Simulation summary

layered hexagonal (held flat) AlN with Be on 4.17% of the cation sites and Zr on 4.17% of the cation sites, stress-free, one quasi-random Al44Be2Zr2N48 cell
functional: r²SCAN
remark: not checked against measurements
lattice constant a: 3.299 Å
lattice constant c: 4.192 Å

anion-site S-doped (2.08%) layered hexagonal ZnO, constrained flat, stress-free, Zn48O47S cell
functional: PBEsol
remark: not checked against measurements
lattice constant a: 3.419 Å
lattice constant c: 4.521 Å

magnesium-doped BeO, hexagonal BN-like polymorph with planarity enforced, 50% cation-site doping, stress-free, one quasi-random Be24Mg24O48 cell
functional: PBEsol
remark: not checked against measurements
lattice constant a: 3.112 Å
lattice constant c: 4.408 Å

La,Ta-codoped polar orthorhombic Hf0.5Zr0.5O2 (Pca2₁) with 6.25% La and 6.25% Ta on the cation sites, (001) film at +2% biaxial strain, one quasi-random Hf14Zr14La2Ta2O64 cell
functional: r2SCAN+rVV10
remark: not checked against measurements
lattice constant a: 5.378 Å
lattice constant b: 5.180 Å
lattice constant c: 5.041 Å

magnesium-doped ZnS, hexagonal BN-like polymorph with planarity enforced, 16.7% cation-site doping, stress-free, one quasi-random Zn40Mg8S48 cell
functional: LDA
remark: not checked against measurements
lattice constant a: 3.961 Å
lattice constant c: 5.532 Å

layered hexagonal (held flat) AlN with Mg on 12.5% of the cation sites and Zr on 12.5% of the cation sites, with the dopants confined to every second basal plane, stress-free, Al36Mg6Zr6N48 cell
functional: PBEsol
remark: not checked against measurements
lattice constant a: 3.397 Å
lattice constant c: 4.270 Å

halite-structured AlN with a cation-site Zn occupancy of 4.17% and an anion-site O occupancy of 4.17%, stress-free, one quasi-random Al46Zn2N46O2 cell
functional: r²SCAN
remark: not checked against measurements
lattice constant a: 4.051 Å

polar orthorhombic (Pca21) Hf0.5Zr0.5O2 with S on 1.56% of the anion sites, stress-free, one quasi-random Hf16Zr16O63S cell
functional: HSE06
remark: not checked against measurements
lattice constant a: 5.272 Å
lattice constant b: 5.065 Å
lattice constant c: 5.081 Å

lithium and tantalum co-doped GaN, hexagonal BN-like polymorph with planarity enforced, 4.17% and 4.17% of cation sites respectively, stress-free, one quasi-random Ga44Li2Ta2N48 cell
functional: LDA
remark: not checked against measurements
lattice constant a: 3.289 Å
lattice constant c: 4.664 Å

rock salt Al0.67Sc0.33N with As on 8.33% of the anion sites, stress-free, one quasi-random Al32Sc16N44As4 cell
functional: LDA
remark: not checked against measurements
lattice constant a: 4.305 Å

perovskite SrZrO3 supercell of 8 formula units with 1 Zr replaced by Mg and another 1 by W, lowest arrangement found, stress-free, space group P-1, pseudocubic axes a ≤ b ≤ c
functional: PBEsol
remark: not checked against measurements
lattice constant a: 4.057 Å
lattice constant b: 4.060 Å
lattice constant c: 4.067 Å
volume per formula unit: 66.99 Å³
mean bond angle at the anions that join octahedra: 156.9 degrees
largest deviation of a cell angle from 90°: 0.4 degrees

calcium-doped ZnO, hexagonal BN-like polymorph with planarity enforced, 8.33% cation-site doping, clamped to the wurtzite phase's (0001) plane at -1% biaxial strain, one quasi-random Zn44Ca4O48 cell
functional: PBEsol
remark: not checked against measurements
lattice constant a: 3.240 Å
lattice constant c: 5.143 Å

layered hexagonal (held flat) AlN with Ga on 4.17% of the cation sites and Gd on 4.17% of the cation sites, stress-free, one quasi-random Al44Ga2Gd2N48 cell
functional: r2SCAN+rVV10
remark: not checked against measurements
lattice constant a: 3.324 Å
lattice constant c: 4.219 Å

Be-Ti codoped zincblende AlN with 4.17% and 4.17% of the cations replaced, respectively, stress-free, one quasi-random Al44Be2Ti2N48 cell
functional: r²SCAN
remark: not checked against measurements
lattice constant a: 4.367 Å

Sr-Hf codoped zincblende GaN with 8.33% and 8.33% of the cations replaced, respectively, stress-free, one quasi-random Ga40Sr4Hf4N48 cell
functional: r2SCAN+rVV10
remark: not checked against measurements
lattice constant a: 4.605 Å

wurtzite ZnO with Mn on 25% of the cation sites, stress-free, one quasi-random Zn36Mn12O48 cell
functional: r²SCAN
remark: not checked against measurements; an electronic state is unsure
lattice constant a: 3.271 Å
lattice constant c: 5.255 Å

Be-Si codoped zincblende GaN with 4.17% and 4.17% of the cations replaced, respectively, stress-free, one quasi-random Ga44Be2Si2N48 cell
functional: PBEsol
remark: not checked against measurements
lattice constant a: 4.464 Å

superlattice of alternating (110) layers of perovskite BaTiO3 and CaTiO3, 1 and 1 cation planes in turn, stress-free, space group Amm2, pseudocubic axes a ≤ b
functional: LDA
remark: not checked against measurements; functionals give different forms of the perovskite cell
lattice constant a: 3.811 Å
lattice constant b: 4.085 Å
lattice constant c: 3.822 Å
volume per formula unit: 59.50 Å³
mean bond angle at the anions that join octahedra: 164.8 degrees

zinc blende AlN with Be on 8.33% of the cation sites and Zr on 8.33% of the cation sites, stress-free, one quasi-random Al40Be4Zr4N48 cell
functional: PBEsol
remark: not checked against measurements
lattice constant a: 4.398 Å

(Ca, O)-codoped zb-Al0.75Sc0.25N (Ca on 4.17% of cation sites, O on 4.17% of anion sites), stress-free, one quasi-random Al34Sc12Ca2N46O2 cell
functional: PBEsol
remark: not checked against measurements
lattice constant a: 4.523 Å

polar orthorhombic (Pca21) Hf0.75Zr0.25O2 with Gd on 12.5% of the cation sites and compensating vacancies on 3.12% of the O sites, stress-free, one quasi-random Hf21Zr7Gd4O62 cell
functional: r2SCAN+rVV10
remark: not checked against measurements
lattice constant a: 5.263 Å
lattice constant b: 5.075 Å
lattice constant c: 5.127 Å

polar orthorhombic (Pca21) Hf0.25Zr0.75O2 with Gd on 6.25% of the cation sites and compensating vacancies on 1.56% of the O sites, stress-free, one quasi-random Zr23Hf7Gd2O63 cell
functional: PBEsol
remark: not checked against measurements
lattice constant a: 5.266 Å
lattice constant b: 5.061 Å
lattice constant c: 5.095 Å

Sr-doped polar orthorhombic (Pca2_1) HfO2 with Sr on 3.12% of cation sites, compensating vacancies on 1.56% and uncompensated vacancies on 3.12% of the O sites, stress-free, one quasi-random Hf31SrO61 cell
functional: LDA
remark: not checked against measurements
lattice constant a: 5.192 Å
lattice constant b: 4.975 Å
lattice constant c: 5.005 Å

zinc blende ZnO with Li on 8.33% of the cation sites and Sc on 8.33% of the cation sites, stress-free, one quasi-random Zn40Li4Sc4O48 cell
functional: r2SCAN+rVV10
remark: not checked against measurements
lattice constant a: 4.548 Å

Ba,W-codoped polar orthorhombic HfO2 (Pca2₁) with 3.12% Ba and 3.12% W on the cation sites, stress-free, one quasi-random Hf30BaWO64 cell
functional: LDA
remark: not checked against measurements
lattice constant a: 5.201 Å
lattice constant b: 5.004 Å
lattice constant c: 5.024 Å

zinc blende ZnS with Cd on 16.7% of the cation sites, stress-free, one quasi-random Zn40Cd8S48 cell
functional: PBEsol
remark: not checked against measurements
lattice constant a: 5.432 Å

zinc blende AlN with Be on 4.17% of the cation sites and Sn on 4.17% of the cation sites, stress-free, one quasi-random Al44Be2Sn2N48 cell
functional: r²SCAN
remark: not checked against measurements
lattice constant a: 4.380 Å

rock-salt AlN co-doped with 8.33 at.% Ca and 8.33 at.% Sn (cation basis), stress-free, one quasi-random Al40Ca4Sn4N48 cell
functional: r2SCAN+rVV10
remark: not checked against measurements
lattice constant a: 4.170 Å

Y/H co-substituted polar orthorhombic ZrO2, Y at 3.12% of the cation sublattice and H at 1.56% of the anion sublattice, stress-free, one quasi-random Zr31YO63H cell
functional: PBEsol
remark: not checked against measurements
lattice constant a: 5.259 Å
lattice constant b: 5.057 Å
lattice constant c: 5.081 Å

zinc and hafnium co-doped GaN, hexagonal BN-like polymorph with planarity enforced, 8.33% and 8.33% of cation sites respectively, clamped to the wurtzite phase's (0001) plane at 0% biaxial strain, one quasi-random Ga40Zn4Hf4N48 cell
functional: r2SCAN+rVV10
remark: not checked against measurements
lattice constant a: 3.220 Å
lattice constant c: 5.006 Å

magnesium and titanium co-doped AlN, hexagonal BN-like polymorph with planarity enforced, 16.7% and 16.7% of cation sites respectively, clamped to the wurtzite phase's (0001) plane at 0% biaxial strain, one quasi-random Al32Mg8Ti8N48 cell
functional: PBEsol
remark: not checked against measurements
lattice constant a: 3.193 Å
lattice constant c: 4.398 Å

antimony-doped AlN, hexagonal BN-like polymorph with planarity enforced, 8.33% cation-site doping, stress-free, one quasi-random Al44Sb4N48 cell
functional: r2SCAN+rVV10
remark: not checked against measurements
lattice constant a: 3.357 Å
lattice constant c: 4.217 Å